Simulation summary

crystal  symmetry  functional  result
ZnScAsSe  R3m  PBEsol  hole mass (harmonic mean over directions) 1.489 m_e; shear modulus (Hill average) 11.84 GPa; Young's modulus (Hill average) 33.21 GPa; elastic constant C11 73.96 GPa; elastic constant C12 42.35 GPa
orthorhombic CsPbBr3  Pnma  MACE-MPA-0 (machine-learned potential)  formation energy -1.48 eV/atom